Calculated properties

Task: estimate the DFT-r2SCAN result for Pt on Zr's site in monoclinic ZrO2 (space group P21/c) (charge -2) (remark: such values missed their lab check, which had only other elements).
Answer: initial-state ΔBE(Zr 3d) vs. defect-free crystal (single atom at r = 4.6 Å from defect center) -0.47 eV

Task: estimate the DFT (LDA) result for antipolar orthorhombic (Pbca) ZrO2 with Gd on 3.12% of the cation sites, Ga on 3.12% of the cation sites and compensating vacancies on 1.56% of the O sites (stress-free, one quasi-random Zr30GdGaO63 cell) (remark: not checked against measurements).
Answer: shortest lattice parameter of the pseudocubic cell 4.996 Å, intermediate pseudocubic lattice parameter 5.044 Å and longest pseudocubic lattice constant 5.206 Å

Q: What does DFT-r2SCAN give for an H on metal at an O vacancy holding two H (charge 0) in amorphous indium zinc oxide with an atomic In:Zn ratio of 1:5 (remark: such values missed their lab check, which had only other elements; a learned potential made the glass)?
A: The site-averaged ²H NMR quadrupolar coupling magnitude C_Q (4 sites) is 0.064 MHz, the smallest ²H NMR quadrupolar coupling magnitude C_Q in a set of 4 sites is 0.052 MHz, the maximum magnitude of the ²H quadrupolar coupling constant C_Q over 4 sites is 0.085 MHz and the ²H C_Q magnitude std. dev. (1σ, 4 sites) is 0.015 MHz.

Task: estimate the r2SCAN+rVV10 result for the reaction SiH3* + H* → SiH2* + H2(g) (elimination from an adsorbed fragment; the group's H leaves with the other site's H, and its Si atom bonds to that site) at neighbouring atoms of two dimers in one row (Si-SiH3 and Si-H) on otherwise H-covered Si(001)-2×1 (2.36 nm² cell) (remark: not checked against measurements).
Answer: ΔE_rxn (separated products) 1.25 eV, reaction energy with products still adsorbed 1.21 eV and desorption energy E_des (gaseous product) 0.05 eV

Task: estimate the DD-PBE0 on HSE06 geometries result for a vacancy of Ga in zinc-blende GaP (space group F-43m) (charge 0, spin 3/2, about Td symmetry, nucleus: P with 3 Ga at 2.36 Å, with the most spin, mean of 4 alike) (remark: the isotropic part lacks core polarization).
Answer: A_iso(³¹P) 137 MHz and ³¹P anisotropic hyperfine coupling constant b (A∥ = a + 2b) 53.7 MHz

Task: estimate the ωB97X-D3(BJ) result for gaseous Mg(EtCp)2⁻ (doublet, anion of: bis(ethylcyclopentadienyl)magnesium) (remark: the ion is at best metastable).
Answer: ZPE 7.568 eV

Task: estimate the ωB97M-V//ωB97X-D3(BJ) result for the gas-phase ion-pair formation e⁻ + Si(NCO)3 → Si(NCO)2⁺ + NCO⁻ + e⁻ (remark: not checked against measurements).
Answer: thermodynamic threshold energy at 0 K 8.75 eV

Task: estimate the r2SCAN+rVV10 result for monoclinic (P21/c) Hf0.5Zr0.5O2 (clamped to the polar phase's (011) plane at 0% biaxial strain, in its own lowest orientation, one quasi-random Hf16Zr16O64 cell).
Answer: volume per cation site 36.03 Å3 and average in-plane stress (positive = tensile, negative = compressive) 10.7 GPa

Q: What does DFT-HSE06 give for the point defect Ti_i in 4H-SiC (space group No. 186) (spin state with total moment 2 μB for defect charge +2 and 3 μB for defect charge +1) (remark: such barriers missed their lab check, and real ones can be far lower)?
A: The classical activation energy for electron capture at charge +2, from the CC diagram is 0.85 eV, the nonradiative electron capture barrier in the Marcus approximation, charge state +2 before capture is 0.60 eV, the hole capture barrier E_b (classical, CCD, initial charge state q = +1) is 1.61 eV and the Marcus barrier height for hole trapping at the defect with charge +1 is 1.86 eV.

Task: estimate the RPBE ΔSCF on r2SCAN+rVV10 geometries result for a C atom (bonded to 3 H and S) of intact adsorbed MeSH on bare, unpassivated (100) TiN (adsorption density 0.86 nm⁻²) (remark: its lab check passed, but had no case like this).
Answer: C 1s core-level binding energy relative to E_F (calibrated against one experimental peak) 286.28 eV

Q: What does HSE06 on r2SCAN geometries give for an O atom (bonded to 1 In and 3 Zn; 3.48 Å from the defect) at interstitial H (charge -1; as a hydroxyl; nearest metals Zn at 2.4 Å, Ga at 2.4 Å, Ga at 2.5 Å, In at 2.7 Å and Zn at 2.7 Å) in non-crystalline InGaZnO4 formed by cooling at 270 kelvin per picosecond (remark: such values missed their lab check; a learned potential made the glass; the structure isn't a minimum in HSE06; it may ionize in a larger cell; metals trap two of the electrons, and in HSE06 such forms are almost never as stable as charge +1; the sign means little, as η is near 1)?
A: The oxygen-17 quadrupolar coupling C_Q is -0.94 MHz.

Task: estimate the harmonic transition-state theory on RPBE//rev-vdW-DF2 result for the reaction HCOOH* → COOH* + H* on Mo(110) precovered with 5.3 Cl per nm² (1.12 nm² cell) (remark: the barrier may be too high, as the path starts above the reactants' lowest state; the layer rearranges into a higher form than its reference, and a lower one may exist).
Answer: log10 of the reverse rate constant in s⁻¹ at 300 °C, per site at unit coverages 6.4